{"formula": "CoHf3NbSb2Ti2", "sg": "#38", "xc": "HSE06", "ΔHf [eV atom⁻¹]": -0.39}